Simulation summary

With hybrid DFT (HSE06), we obtain for ZnSeO3 (space group C2/m) a calculated bandgap energy of 4.48 eV.

Calculations on PuCs2I6 (space group Fm-3m, no. 225) with r²SCAN+rVV10 yield a magnitude of the Pu spin magnetic moment with spin-orbit coupling of 4.10 μB.

Calculations on RuHCl6 (space group C2/m, no. 12) with r²SCAN+rVV10 shifted to the HSE06 gap yield a n (λ = 589 nm, E at 27° to a) of 2.47, a refractive index along the b axis at 589 nm of 3.87 and a RI at 589 nm (50° from the c axis) of 3.93.

With DFT (r2SCAN), we obtain for Ni2TiLaGe2 (space group P-3m1, no. 164) a shear elastic modulus of 62.7 GPa, an elastic modulus (E) of 160 GPa, a Poisson's coefficient ν of 0.28, a density of 7.18 g/cm^3, a bulk modulus B of 119 GPa and a universal anisotropy index A^U of 0.55.

With DFT (r2SCAN), we obtain for SnGa2AuSr (space group Imm2, no. 44) a plasma frequency of 4.69 eV, an rms band velocity at the Fermi level of 8.22 ×10⁵ m/s, a ρ0λ product of 19.2 ×10⁻¹⁶ Ω m², a lowest Drude plasma frequency of 4.10 eV, an ωp,max of 5.43 eV and a figure of merit ρλ along the optimal transport axis of 14.7 ×10⁻¹⁶ Ω m².

Calculations on V3Ba2F12 (space group P-1, no. 2) with r²SCAN+U yield a Ba 5p orbital occupancy per atom of 6.0, a VBM-referenced center of mass of the occupied Ba 5p partial DOS of -12.99 eV, a V 3d orbital occupancy per atom of 3.1, a VBM-referenced center of mass of the occupied V 3d partial DOS of -2.81 eV, a F 2p orbital occupancy per atom of 5.6 and a VBM-referenced center of mass of the occupied F 2p partial DOS of -6.15 eV.

With DFT (r2SCAN), we obtain for Bi2Pt3S2 (space group C2/m, no. 12) a calculated bandgap energy of 0.00 eV.

With DFT (r2SCAN), we obtain for Cu4Ni3 (space group I4/mmm, no. 139) a shortest Ni–Ni distance of 2.42 Å, a Ni–Cu nearest-neighbor distance of 2.48 Å and a shortest Cu–Cu distance of 2.49 Å.

With hybrid DFT (HSE06), we obtain for TlCsSiSe2S (space group C2/m, no. 12) a calculated direct band gap of 3.23 eV, a calculated band gap with SOC of 2.97 eV and a calculated direct gap Eg,dir with spin-orbit coupling included of 3.08 eV.

With hybrid DFT (HSE06), we obtain for ULiNa2S4 (space group P2/m, no. 10) a calculated direct band gap of 2.38 eV.

Calculations on Zr10GeSb6 (space group P-31m, no. 162) with DFT (r2SCAN) yield a shear elastic modulus of 63.5 GPa, an elastic modulus (E) of 162 GPa, a Poisson's coefficient ν of 0.28, a density of 7.68 g/cm^3, a bulk modulus B of 120 GPa and a universal anisotropy index A^U of 0.38.

With DFT (r2SCAN), we obtain for PtFe2Nb (space group P4/mmm, no. 123) an ε1 at 633 nm of 13 and an ε″(633 nm) of 41.

Calculations on the 99Ru Mössbauer spectrum of VMnRuIr (space group F-43m) with DFT (r2SCAN) yield a η of the EFG at Ru of 0.00.

Calculations on AuLaBa (space group I4mm, no. 107) with DFT (r2SCAN) yield a magnitude of the La quadrupole coupling constant of 30.4 MHz and a maximum lanthanum nuclear quadrupole resonance (NQR) frequency of 6.51 MHz.

Calculations on B2 magnesium monoxide with DFT (r2SCAN) yield a me* of 0.32 m0.

Calculations on Cu5PtMg6 (space group Cmmm, no. 65) with DFT (r2SCAN) yield an ε1 at 633 nm of -19 and an ε″(633 nm) of 15.